{"compound": "tetragonal InRbTe₂(101) surface", "space_group": "No. 140", "system": "thickness t = 11.3 Å", "method": "HSE06@PBE", "calculated band gap [eV]": 2.10}
{"compound": "orthorhombic Ge₂Si(100) surface", "space_group": "No. 31", "system": "7.8-Å-thick slab passivated with hydrogen", "method": "rev-vdW-DF2", "calculated band gap [eV]": 1.21}